First-principles data

| compound | symmetry | case | functional | result | measured |
|---|---|---|---|---|---|
| L12 PdAu3 | - | - | DFT-PBEsol | density 17.75 g/cm³; mean distance to the nearest neighbour 2.847 Å; lattice constant a 4.026 Å; mean distance from the Au site to its 12 nearest neighbours 2.847 Å | - |
| aluminum antimonide | Cm | space group Cm before optimization | DFT-PBEsol | density 5.356 g/cm³; mean distance to the nearest neighbour 2.835 Å; lattice constant a 20.50 Å; lattice constant b 3.908 Å; lattice constant c 5.807 Å; β of the conventional cell 97.49 ° | AlSb (F-43m): density = 4.2176 g/cm³ (289 K, specific gravity 16/4 C) |
| ZrSi4C3Ge2 | R3m | - | rev-vdW-DF2 | density 4.452 g/cm³; mean distance to the nearest neighbour 2.108 Å; lattice constant a 3.073 Å; lattice constant c 52.67 Å; mean distance from the Zr site to its first shell of neighbours 2.202 Å | - |
| TaTi3Si4 | Pmmm | - | DFT-PBEsol | density 6.256 g/cm³; mean distance to the nearest neighbour 2.586 Å; lattice constant a 3.555 Å; lattice constant b 4.316 Å; lattice constant c 7.557 Å; mean distance from the Ta site to its 12 nearest neighbours 2.763 Å | - |
| CoFe3 | C2/m | - | DFT-PBE | density 8.848 g/cm³; mean distance to the nearest neighbour 2.422 Å; lattice constant a 4.347 Å; lattice constant b 2.435 Å; lattice constant c 8.105 Å; β of the conventional cell 97.71 ° | - |
| Ru2Si | P6_3/mmc | - | DFT-PBE | density 9.473 g/cm³; mean distance to the nearest neighbour 2.497 Å; lattice constant a 4.191 Å; lattice constant c 5.306 Å; mean distance from the Ru site to its first shell of neighbours 2.702 Å | Ru2Si (Pnma): density = 9.749 g/cm³ (X-ray) |
| HfTi2N3 | P-3m1 | - | DFT (r2SCAN) | density 8.544 g/cm³; mean distance to the nearest neighbour 2.160 Å; lattice constant a 3.083 Å; lattice constant c 7.469 Å; mean distance from the Ti site to its 6 nearest neighbours 2.156 Å | - |
| Pb5C4Ge | R3m | - | rev-vdW-DF2 | density 8.973 g/cm³; mean distance to the nearest neighbour 2.356 Å; lattice constant a 3.863 Å; lattice constant c 49.68 Å; mean distance from the Pb site to its first shell of neighbours 2.341 Å | - |